Simulation summary

Within WC+SOC, the (101) surface of Y5AgIn4 (P4/mmm) (10.5 Å film) is found to have a density of states within about 0.2 eV of the Fermi energy of 1.000 states/eV per atom.
Within r2SCAN+SOC, In1 Pd1 Ti1 Zr1 (110) (P4mm) (8.5 Å thick layer) is found to have a density of states within about 0.2 eV of the Fermi energy of 1.027 states/eV per atom.
Sc1 W1 (P4/nmm) was studied in r2SCAN+SOC, where its density of states within about 0.2 eV of the Fermi energy equals 0.759 states/eV per atom and its average Fermi velocity equals 3.286 10⁵ m/s.
Within GGA-PBEsol, N5 Nb4 (110) (I4/m) (9.7 Å thick layer) is found to have a density of states within about 0.2 eV of the Fermi energy of 0.235 states/eV per atom.
Au1 In4 Rh1 (101) (P4/mmm) (11.1 Å thick layer) was studied in HSE, where its density of states within about 0.2 eV of the Fermi energy equals 0.419 states/eV per atom.
Within r²SCAN, Ni1 Sc3 Zn2 (010) (Cmmm) (13.7 Å thick layer) (remark: doubtful) is found to have a density of states within about 0.2 eV of the Fermi energy of 0.703 states/eV per atom.
As1 N2 U2 (11-20) (P-3m1) (7.6 Å thick layer) was studied in DFT-LDA, where its density of states within about 0.2 eV of the Fermi energy equals 1.932 states/eV per atom, its spin polarization near the Fermi level equals 69.57 % and its maximum spin magnetic moment on a single atom equals 0.927 μ_B.
Al2 Au1 Mg8 (001) (Immm) (14.3 Å thick layer) was studied in r²SCAN (remark: doubtful), where its density of states within about 0.2 eV of the Fermi energy equals 0.376 states/eV per atom.
The (010) surface of Pd5NiGeSi2 (Amm2) (11.3 Å film) was studied in r²SCAN, where its density of states within about 0.2 eV of the Fermi energy equals 0.257 states/eV per atom.
Al3 Co1 La3 Si2 (10-10) (P-62m) (18.4 Å thick layer) was studied in DFT-LDA, where its density of states within about 0.2 eV of the Fermi energy equals 0.518 states/eV per atom.
Bi1 La3 S2 (P-3m1) was studied in LDA (VWN), where its density of states within about 0.2 eV of the Fermi energy equals 0.516 states/eV per atom.
A (001) surface slab of Bi2 Pd4 Sr1 (ca. 11 Å thick, in the ordered crystal's own setting) was studied in GGA-PBEsol, where its density of states within about 0.2 eV of the Fermi energy equals 0.657 states/eV per atom.
Within vdW-DF2, La1 Ru1 Si2 (P2₁/m) is found to have a density of states within about 0.2 eV of the Fermi energy of 0.430 states/eV per atom.
Au2 Pd8 Te1 (110) (C2/m) (7.8 Å thick layer) was studied in OFR2, where its density of states within about 0.2 eV of the Fermi energy equals 0.948 states/eV per atom.
Within optB86b-vdW, Hf2 N1 (P-3m1) is found to have a density of states within about 0.2 eV of the Fermi energy of 0.801 states/eV per atom and an average Fermi velocity of 3.062 10⁵ m/s.
Within r2SCAN+SOC, Ir1 Pd3 Pt4 (I4/mmm) is found to have a density of states within about 0.2 eV of the Fermi energy of 1.366 states/eV per atom.
Hf1 Ir2 Sc1 (110) (P4/mmm) (8.8 Å thick layer) was studied in r2SCAN+SOC (remark: doubtful), where its density of states within about 0.2 eV of the Fermi energy equals 0.603 states/eV per atom.
B1 Ru3 (Cmcm) was studied in HSE, where its density of states within about 0.2 eV of the Fermi energy equals 0.584 states/eV per atom.
The (110) surface of IrRhZnAl (F-43m) (4.2 Å film) was studied in optB88-vdW, where its density of states within about 0.2 eV of the Fermi energy equals 0.963 states/eV per atom.
Al1 Ca6 Zn1 (100) (I4/mmm) (10.5 Å thick layer) was studied in WC, where its density of states within about 0.2 eV of the Fermi energy equals 0.864 states/eV per atom.
Within optB88-vdW, a (100) surface slab of Fe10 Si1 (thickness: approx. 10 Å) is found to have a density of states within about 0.2 eV of the Fermi energy of 0.964 states/eV per atom, a spin polarization near the Fermi level of -16.31 % and a maximum spin magnetic moment on a single atom of 2.963 μ_B.
The (110) surface of Zr5VRu4 (P4/mmm) (4.6 Å film) was studied in HSE (remark: not the ground state; doubtful), where its density of states within about 0.2 eV of the Fermi energy equals 0.651 states/eV per atom.
Co3 Hf2 Sc2 (10-11) (R-3m) (11.2 Å thick layer) was studied in r2SCAN+rVV10, where its density of states within about 0.2 eV of the Fermi energy equals 0.614 states/eV per atom.
Ag1 Al1 Hf1 Pd1 (F-43m) was studied in r²SCAN, where its density of states within about 0.2 eV of the Fermi energy equals 0.369 states/eV per atom and its average Fermi velocity equals 5.477 10⁵ m/s.
Within DFT-LDA, the (110) surface of Sc4ZrAg (P4/mmm) (9.0 Å film) is found to have a density of states within about 0.2 eV of the Fermi energy of 1.744 states/eV per atom.
The (10-10) surface of LaCu3Ge2 (P63/mmc) (3.5 Å film) was studied in r²SCAN (remark: doubtful), where its density of states within about 0.2 eV of the Fermi energy equals 0.453 states/eV per atom.
A nanosheet of C1 S2 V2 (P-3m1) (number of layers: 1) was studied in r2SCAN+D3(BJ), where its density of states within about 0.2 eV of the Fermi energy equals 0.327 states/eV per atom.
In3 Sn1 (Pm-3m) was studied in HSE (remark: doubtful), where its density of states within about 0.2 eV of the Fermi energy equals 0.358 states/eV per atom and its average Fermi velocity equals 12.87 10⁵ m/s.
Within r²SCAN, Fe1 Mo4 Nb5 (P4/mmm) is found to have a density of states within about 0.2 eV of the Fermi energy of 0.649 states/eV per atom, a spin polarization near the Fermi level of 9.87 % and a maximum spin magnetic moment on a single atom of 1.910 μ_B.
Within HSEsol, the (100) surface of Ba2Au (I4/mcm) (3.9 Å film) is found to have a density of states within about 0.2 eV of the Fermi energy of 0.687 states/eV per atom.
Within GGA-PBEsol, Cu2 Ga1 Pt1 Sc4 (10-10) (R-3m) (4.0 Å thick layer) is found to have a density of states within about 0.2 eV of the Fermi energy of 1.108 states/eV per atom.
Within HSE, the (111) surface of CrIr3 (Pm-3m) (4.4 Å film) is found to have a density of states within about 0.2 eV of the Fermi energy of 0.619 states/eV per atom and a maximum spin magnetic moment on a single atom of 3.182 μ_B.